crystal  space group  functional  result
Mg8Ag4Cd  I4/mmm  r2SCAN  energy of formation -0.08 eV/atom
orthorhombic Pt<sub>3</sub>Cu<sub>3</sub>Al<sub>2</sub>  Pmmm  r2SCAN  shear modulus 82 GPa; Young's modulus 216 GPa
trigonal HfZrO  P-31m  r2SCAN  shear modulus 103 GPa; Young's modulus 259 GPa
orthorhombic Y<sub>4</sub>InTe<sub>3</sub>  Cmmm  r2SCAN+rVV10  net moment 0.00 μB/atom